| formula | space group | theory | bulk modulus [GPa] |
|---|---|---|---|
| YMgAlSiO6 | Ibca | r2SCAN | 171 |
| yttrium protactinium oxide (YPaO4) | #227 | r2SCAN | 202 |
| vanadium molybdenum oxide (V2Mo2O11) | #166 | r²SCAN+rVV10 | 67 |
| GdBi16InAs6Te18 | P1 | r²SCAN+rVV10 | 27 |
| lead zirconium oxide (PbZrO4) | #65 | r2SCAN | 176 |
| Na3Nb3MoO12 | R-3 | r2SCAN | 64 |
| molybdenum oxide (Mo4O7) | #2 | r2SCAN | 246 |
| intermetallic K2MgAu9 | #10 | r2SCAN | 79 |
| KAg23Ni7InF48 | P1 | r²SCAN+U | 68 |
| NaTaNb12O33 | Amm2 | r2SCAN | 75 |
| praseodymium gallium oxide (PrGaO3) | #62 | r2SCAN | 182 |
| Cu2WMoO8 | P-1 | PBEsol | 100 |
| O3TeZr2 | #129 | r²SCAN+rVV10 | 83 |
| intermetallic KMn7Pt24 | #221 | r2SCAN | 203 |
| NaPtGa2 | R-3m | r2SCAN | 40 |
| Be2MgO8P2 | #165 | r2SCAN | 123 |
| β-Li3O4V | - | PBEsol | 66 |
| Ti9N10 | Cmmm | r2SCAN | 275 |
| FeTi4Sn3O16 | Cmmm | r²SCAN+U | 210 |
| intermetallic RaIrGa4 | #51 | PBEsol | 62 |
| CoCrO3 | R-3 | r²SCAN+U | 232 |
| Ba4Mn4MoO28P7 | #1 | r²SCAN+U | 63 |
| BaGeN2 | #64 | r2SCAN | 96 |
| erbium niobium selenide (ErNb4Se8) | #194 | r²SCAN+rVV10 | 70 |
| intermetallic La2Hf | #139 | r²SCAN+rVV10 | 37 |
| CaMn2O14P4 | #1 | r²SCAN+U | 64 |
| Li2ZnSi | P63/mmc | r2SCAN | 50 |
| Cr4La7O24Ru4Sr | #1 | r2SCAN | 186 |
| I4In4MgPbTe4 | #156 | r²SCAN+rVV10 | 20 |
| BLa3Sb | #221 | r2SCAN | 52 |
| rhodium indium telluride (Rh2In3Te) | #42 | r2SCAN | 101 |
| lithium zirconium nitride (Li7Zr16N24) | #47 | r2SCAN | 187 |